Simulation summary

Compound, Case, Theory, Remark, Result
dissociation of adsorbed Ir(CH2CHCH2)3 to adsorbed Ir(CH2CHCH2)2 and CH2CHCH2 on the Ir(211) surface with NH preadsorbed at a coverage of 7.7 nm⁻², supercell area of 1.82 nm², RPBE//rev-vdW-DF2, "the reactant is unbound in this method, so this means little", Ea from the adsorbed reactant 0.68 eV
elementary step CH3CH2OH* → CH2CH2OH* + H* on CO-covered Ru(0001) with 9.8 preadsorbed CO per nm², supercell area of 1.02 nm², r2SCAN+rVV10//rev-vdW-DF2, the same calculation in rev-vdW-DF2 missed its lab check on clean surfaces' barriers, "Ea from the adsorbed reactant 1.02 eV; Ea,rev (from separately adsorbed products) 1.09 eV; change in transition-state energy from the clean surface, with both energies relative to the gas 0.21 eV"